DFT results

At the HISS+SOC level, SrPtS₂O (space group No. 63) shows a cell volume per atom of 20 Å³ per atom.
At the PBEsol level, HfTiSiGe (space group P21/m) shows a cell volume per atom of 16 Å³ per atom.
According to PBEsol+SOC, Sr₃Fe₃Si₂SbO₁₄ (space group No. 150) (parallel magnetic moments) has a magnetic moment per atom of 0.7 μB/atom.
At the HSE06 level, Mg₆Te₅Se (space group No. 12) (-3.6% uniaxial deformation along [010]) shows an electron effective mass m* of 0.23 m_e.
According to PBEsol, Ce₃Te₄ (space group No. 220) has a theoretical density of 7.553 g/cm³, a mean distance to the closest neighbouring atom of 3.179 angstrom, a lattice parameter along the a axis of 9.354 angstrom and an average nearest-neighbor distance at the 8-coordinate Ce site of 3.238 angstrom. When Ce3Te4 (I-43d) is measured, a = 9.542 Å (Th3P4 type).
According to MS-B86bl, ZrMnPt₂ (space group No. 47) (remark: not the ground state) has a magnetic moment per atom of 0.0 μB/atom.
At the TASK level, C13H11Br2N2Sb (space group Cm) (+2% biaxial strain in the (001) plane, other dimensions held) shows a computed band gap of 2.5 eV.
According to LDA, C₂H₇NS (space group No. 9) has a computed minimum vertical band gap of 3.465 eV.
According to r²SCAN, Ag₇Ge (space group No. 225) ((001) plane strained biaxially by -0.5%) has a DOS near E_F (about ±0.2 eV) of 0.262 states/eV per atom, a strain energy of 0.240 meV atom⁻¹ and a mean biaxial stress (tension positive) of -0.407 GPa.
At the PBEsol level, Sc₂Al₃BN₆ (space group No. 146) ((0001) plane strained biaxially by +2%) shows a cell volume per atom of 11 Å³ per atom.
At the PBEsol level, ordered In₀.₂₅Ga₀.₇₅P₀.₂₅Sb₀.₇₅ (space group No. 25) shows a cell volume per atom of 28 Å³ per atom.
According to SevenNet-0 (machine-learned potential), Y₃PBi₂ (space group No. 164) has a lowest ω_opt(Γ) (< 0 if imaginary) of 65.50 cm⁻¹.
At the PBEsol level, Ti13Fe3 (space group Amm2) (remark: doubtful: the cells may differ in a second way, such as a distortion that only some of them made, so their differences needn't come from the stated change) shows a mean distance to the closest neighbouring atom of 2.562 angstrom, a lattice parameter along the a axis of 8.372 angstrom, a unit-cell parameter b of 6.502 angstrom, a unit-cell parameter c of 8.781 angstrom and an average nearest-neighbor distance at the 12-coordinate Ti site of 2.807 angstrom.
At the r²SCAN+rVV10 level, Cr₃Au₅ (space group No. 65) (at 6 GPa) (remark: not the ground state) shows a computed band gap of 0.0 eV.
At the PET-OMat-S (machine-learned potential) level, Cu₂P₂O₇ (cupric pyrophosphate) (space group No. 14) (remark: without LO-TO splitting) shows a maximum zone-center phonon frequency (no LO-TO splitting) of 1090 cm⁻¹.
At the r²SCAN level, ordered PtSe₀.₁₂₅S₀.₈₇₅ (space group No. 1) (+0.8% uniaxial deformation along [010]) shows a strain energy of 0.468 meV atom⁻¹ and a uniaxial stress (+ tensile, − compressive) of 1.108 GPa.
According to PBEsol, AgYF₄ (space group No. 123) has a median ħω of optical transitions of 11.06 eV.
According to r²SCAN, Sc2Bi2TeSe (space group P4mm) (-1% biaxial strain in the (100) plane) has a unit-cell parameter c of 8.644 angstrom, a theoretical density of 7.609 g/cm³, a mean distance to the closest neighbouring atom of 2.885 angstrom, a smallest first-neighbour distance of tellurium of 2.862 angstrom, a longest Te bond length in the first coordination shell of 3.075 angstrom and a (100) out-of-plane strain of 1.021 %.
According to rev-vdW-DF2, cinnabar-type mercury oxide (-1% uniaxial deformation along [112̄0]) (remark: doubtful) has a hole effective mass (harmonic mean over directions) of 1.611 m_e.
According to WC, tetragonal scheelite bismuth orthovanadate (space group No. 88) ((001) plane strained biaxially by +1.6%, remaining dimensions unchanged) has a hole effective mass (harmonic mean over directions) of 1.208 m_e.
According to WC, CoNiP (space group No. 129) ((100) plane strained biaxially by -3%) has a strain energy of 23.91 meV atom⁻¹ and a mean biaxial stress (tension positive) of -12.61 GPa.
According to r²SCAN-L, Hf4NbN4 (space group I4/m) (at 20 GPa) has a DOS near E_F (about ±0.2 eV) of 0.299 states/eV per atom.
At the revPBE0 level, ordered Mg₀.₂Hg₀.₄Zn₀.₄S (space group No. 20) shows a computed minimum vertical band gap of 2.471 eV.
According to PBEsol, MnPd2In (space group Fm-3m) (+1% biaxial strain in the (001) plane) has a cell volume per atom of 16 Å³ per atom.